Formula	Functional	Activation barrier from the separately adsorbed reactants [eV]
reaction Mo(C6H6)2* + O* → Mo(cyclo[CCHCHCHCHCH])(C6H6)* + OH* on Mo(110)	RPBE//rev-vdW-DF2	1.45